First-principles data

compound  symmetry  system  method  remark  result
Co7Ti4Ge6  Im-3m, No. 229  -  HSEsol  -  density of states within about 0.4 eV of the Fermi level 0.575 states/eV per atom
Cu4NiCa  P-6m2, No. 187  -  v2-sregTM  -  density of states within about 0.4 eV of the Fermi level 0.375 states/eV per atom
Sc3Ba4O10  I4/mmm, No. 139  neutral vacancy on the Ba sublattice (V_Ba) (9-fold site), supercell of 34 atoms  vdW-DF3-opt1  -  density of states within about 0.4 eV of the Fermi level 1.087 states/eV per atom
Al3Co2Ru  P4/mmm, No. 123  neutral vacancy on the Co sublattice (V_Co), supercell of 24 atoms  r2SCAN  -  density of states within about 0.4 eV of the Fermi level 0.462 states/eV per atom
AgPtMo5Nb  Pmm2, No. 25  Au substitutional on Ag (Au_Ag), 1 of 4 replaced  PBEsol  -  density of states within about 0.4 eV of the Fermi level 0.980 states/eV per atom
ZnWNb14  P4/mmm, No. 123  neutral vacancy on the Nb sublattice (V_Nb) (site 2 of 5), supercell of 32 atoms  HSE06  -  density of states within about 0.4 eV of the Fermi level 0.842 states/eV per atom
CrUC2  Pnma, No. 62  B substitutional on C (B_C) (6-fold site), 1 of 16 replaced  r2SCAN  -  density of states within about 0.4 eV of the Fermi level 0.940 states/eV per atom
A15 V3Ge  Pm-3n, No. 223  -  HSE06  -  density of states within about 0.4 eV of the Fermi level 0.893 states/eV per atom
L12-ordered PtFe3  -  Ta substitutional on Fe (Ta_Fe), 1 of 24 replaced  HSE06  doubtful: the run may have ended in a false, metastable or unconverged electronic or spin state  density of states within about 0.4 eV of the Fermi level 0.342 states/eV per atom; spin polarisation near the Fermi level -37.49 %
NbNiB2  Pnma  Al substituting for Ni, 25% Al  SCAN+rVV10  -  density of states within about 0.4 eV of the Fermi level 0.288 states/eV per atom
Bi9La2Ca  P4/mmm, No. 123  -  r2SCAN  -  density of states within about 0.4 eV of the Fermi level 0.538 states/eV per atom
ordered Hf1.5Zr0.5Co  Pmc21, No. 26  -  HSE06  -  density of states within about 0.4 eV of the Fermi level 0.536 states/eV per atom